Simulation summary

formula; case; theory; remark; result
defect pyrochlore phase of PbTiO3; no external stress; HSE06 on r²SCAN+rVV10 geometries; "not checked against measurements; functionals give different forms of the perovskite cell; the defect-pyrochlore cell's phonons weren't tested"; energy relative to perovskite 325.4 meV per formula unit
clean RuAl(110) surface; "surface Ru atom (bonded to 6 Al and 4 Ru, and to 2 C of the adsorbate; 0.1 Å above the adsorbate-free surface's top heavy atom; one of 2 alike) beside intact adsorbed pyrrole, surface coverage 1.00 nm⁻²"; RPBE ΔSCF on r²SCAN+rVV10 geometries; "its lab check passed, but had no case like this; its calibration, in a metal, may not carry over"; Ru 3d5/2 binding energy (referenced to the Fermi level, calibrated to one measured line) 278.96 eV